When a Si vacancy with added H near the interface of pseudomorphic Si0.75Ge0.25 on Si(001) (distance from interface 1 into the Si$_{0.75}$Ge$_{0.25}$: 3.4 Å) is calculated with DFT (r2SCAN) (remark: one site in one model; the same calculation in HSE06 missed its lab check), the Fermi level position above the Si$_{0.75}$Ge$_{0.25}$ VBM where the stable charge state changes between 0 and -1 is 0.21 eV.
We ran hybrid DFT (HSE06) on a Si vacancy with 3 extra H atoms near the SiO$_2$/strained-Si$_{0.75}$Ge$_{0.25}$(001) interface, strained to Si (distance from interface 1 into the Si$_{0.75}$Ge$_{0.25}$: 3.5 Å) (remark: one site in one model; this method missed its lab check) and found that its Fermi level position above the Si$_{0.75}$Ge$_{0.25}$ VBM where the stable charge state changes between 0 and -1 is 0.55 eV.